Calculated properties

r2SCAN+rVV10 predicts that an isolated sheet of NbCr2Se6 (space group C2/m) (2 layers thick) has a DOS near EF (about ±0.2 eV) of 0.356 states/eV per atom, a spin polarization near EF of 49.84 % and a maximum spin magnetic moment on a single atom of 2.840 μB.
r2SCAN+D3(BJ) gives a sheet of HfTiVSe6 (space group Cm) (2 layers) an average nearest-neighbor distance ⟨dNN⟩ of 2.550 Å, a thickness between the outermost atoms of 9.370 Å and an average interlayer spacing of 6.156 Å.